Simulation summary

With LDA, we obtain for a (001) slab of BiPO4 (Cmcm) (10.8 Å film) an electron affinity of 3.9 eV.
Calculations on a neutral oxygen interstitial in MgZn5O6 (magnesium zinc oxide) (P3m1) (36-atom cell, from the pure elements) with SevenNet-l3i5 (machine-learned potential) yield a formation energy of 1.9 eV.
Calculations on a neutral iron monovacancy in BaFe2Al9 intermetallic (P6/mmm) (24-atom cell, from the pure elements) with GGA-PBE (remark: doubtful: it includes the strain energy of another functional's geometry) yield a formation energy of 1.5 eV.
With LDA, we obtain for ordered Mg2Si0.75Ge0.25 (Pm-3m) a formation energy of -0.2 eV/atom.
Calculations on a hafnium-for-zirconium substitution in Zr3TaC4 (zirconium tantalum carbide) (Pm-3m) (1 in 12) with r2SCAN+SOC yield a density of states within about 0.4 eV of the Fermi level of 0.214 states/eV per atom.
With PBE+D3(BJ), we obtain for As substituting for Se (site 1 of 3) in W3MoSe3Te5 (Pm) (1 in 6) a density of states within about 0.4 eV of the Fermi level of 0.321 states/eV per atom.
Calculations on a neutral lithium interstitial in YSc2N3 (yttrium scandium nitride) (C2/m) (24-atom cell, from the pure elements) with PET-OMat-S (machine-learned potential) yield a formation energy of 2.5 eV.
Calculations on a (110) slab of TiHfCN (P4/mmm) (6.7 Å film) with GGA-PBEsol (remark: doubtful: it includes the strain energy of another functional's geometry) yield a surface energy of 1.9 J/m2.
Calculations on In3GaP4 (P-43m) with GGA-PBEsol yield a mean electron effective mass of 0.06 m_e.
With PBE+D3(BJ), we obtain for a neutral gallium monovacancy in ordered CuIn0.5Ga0.5O2 (P-3m1) (32-atom cell) a net spin moment of the cell of 3 μB and a largest spin moment on one atom of 0.233 μB.
With r²SCAN, we obtain for a neutral H interstitial in YB2C2 (C2/m) (30-atom cell) a largest shift of a host atom of 0.192 Å.
With GGA-PBEsol, we obtain for the (001) surface of TiO2 (Pnma) (4.5 Å film) an electron affinity of 4.2 eV. Experimentally, TiO2 (phase not stated) has an electron affinity of 4.1 eV (from conduction band minimum versus vacuum).